Simulation summary

* RbBaNbO<sub>4</sub> (P4/nmm): G0W0 with the Bethe-Salpeter equation (from r2SCAN) lowest direct exciton energy (G0W0+BSE) 3.04 eV, calculated electron–hole binding energy counted in the optical gap E<sub>opt</sub> 0.42 eV
* Mg<sub>2</sub>GeS<sub>4</sub> (Pnma): G0W0 with the Bethe-Salpeter equation (from r2SCAN) lowest direct exciton energy (G0W0+BSE) 3.98 eV, calculated electron–hole binding energy counted in the optical gap E<sub>opt</sub> 0.39 eV
* BaPdO2 (R-3): G0W0 with the Bethe-Salpeter equation (from r2SCAN) lowest direct exciton energy (G0W0+BSE) 2.07 eV, S<sub>1</sub> exciton binding energy on the G₀W₀ band structure 1.11 eV